Simulation summary

At the r2SCAN ΔSCF level, a Ga atom (with a share of the trapped electrons; neighbours O at 1.85, 1.88 and 1.94 Å; nearest metal In at 2.69 Å; 3.0 Å from the defect) at interstitial H (charge -1; as a hydroxyl; nearest metals Ga at 2.4 Å, Zn at 2.7 Å, In at 2.7 Å, Ga at 2.9 Å and Ga at 3.0 Å) in InGaZnO4 with an amorphous structure (remark: not checked against measurements; a learned potential made the glass; metals trap two of the electrons, and in HSE06 such forms are almost never as stable as charge +1; includes a lasting rearrangement of the glass; without the cell's charged background, about 0.2 eV higher per unit of positive charge) shows a Ga 2p XPS binding energy shift vs. the mean over Ga atoms in the defect-free film of -0.53 eV.
At the HSE06 ΔSCF on r2SCAN geometries level, Va_O–Va_O in monoclinic Ga2O3 (charge 0, on the O site with 3 Ga at 1.84 to 1.94 Å, atom: Ga with 3 O at 1.89 to 1.93 Å and 1 Ga at 2.49 Å, 1.6 Å from the defect) (remark: such values missed their lab check, which had only other elements) shows a Ga 2p core-level shift relative to the same site in the perfect crystal of -0.35 eV and a Ga 2p binding energy minus its site-averaged value in the defect-free lattice of -0.31 eV.